Σ43 (335)[1-10] symmetric tilt grain boundary in fcc Cu, uniaxial strain along the GB normal at 0 K with no lateral strain, 44-site bicrystal supercell, shortest dimension 2.5 Å, 12 Å between GBs, E<sub>cut</sub> = 450 eV, zero strain at the clean bicrystal length, positive in tension by DFT-PBEsol (remark: the cell's two boundaries interact) => normal stress (at 0% strain) 0.0 GPa, normal stress (at 3% strain) 5.7 GPa, normal stress (at 6% strain) 9.8 GPa, normal stress (at 9% strain) 13.2 GPa, normal stress (at 12% strain) 16.0 GPa, normal stress (at 15% strain) 18.2 GPa